Computed values

crystal & space group & system & method & remark & ΔE_f [eV] \\
\hline
ordered LaPd2Ga0.5Al1.5 & C222 & neutral interstitial hydrogen atom, 30-atom simulation cell, with respect to the elemental phases & r²SCAN+SOC & doubtful: it includes the strain energy of another functional's geometry & -0.08 \\
Al2CuPt2 & P4/mbm & neutral missing aluminum atom, 30-atom simulation cell, with respect to the elemental phases & HSE06 hybrid DFT & doubtful: it includes the strain energy of another functional's geometry & 2.64 \\
Tl2AgAsSe4 & P1 & neutral arsenic on the selenium site (site 3 of 4), 32-atom simulation cell, with respect to the elemental phases & MS1 & doubtful: it includes the strain energy of another functional's geometry & 0.99 \\
Y4Pd3Cu & Pmm2 & neutral Y vacancy (next to 1 Cu and 6 Pd), 32-atom cell, from the pure elements & OFR2 & doubtful: it includes the strain energy of another functional's geometry & 3.28 \\
W2InKO8 & P-3m1 & neutral interstitial potassium, 36-atom simulation cell, with respect to the elemental phases & DFT-LDA & doubtful: it includes the strain energy of another functional's geometry & -0.79 \\
TaVMo8Si6 & C2 & neutral Si vacancy (next to 8 Mo, 1 Ta and 1 V), 32-atom cell, from the pure elements & r²SCAN+SOC & - & 3.25 \\
SnTl2SrCl6 & R3 & neutral missing thallium atom (site 2 of 2), 30-atom simulation cell, with respect to the elemental phases & SevenNet-l3i5 (machine-learned potential) & - & 1.20 \\
MoO3 & Pnna & neutral interstitial fluorine atom, supercell size: 32 atoms, chemical potential limit: O-rich & r2SCAN meta-GGA & doubtful: it includes the strain energy of another functional's geometry & 0.80 \\
GaTi3N2 & P63/mmc & neutral interstitial boron atom, 48-atom simulation cell, with respect to the elemental phases & DFT-LDA & doubtful: it includes the strain energy of another functional's geometry & 1.29 \\
NaKTeBr6 & P312 & neutral interstitial sodium, 27-atom simulation cell, with respect to the elemental phases & r²SCAN+D3(BJ) & - & -1.82 \\
BiMnS2Br & C2/m & neutral missing sulfur atom (4-fold site), 30-atom simulation cell, with respect to the elemental phases & r2SCAN meta-GGA & not the ground state & 2.30 \\
Bi2SnIn9 & P4/mmm & neutral missing indium atom (site 4 of 4), 24-atom simulation cell, with respect to the elemental phases & SevenNet-l3i5 (machine-learned potential) & doubtful: it relaxed to a cell whose proportions differ from the given one's by over 8% & 0.22 \\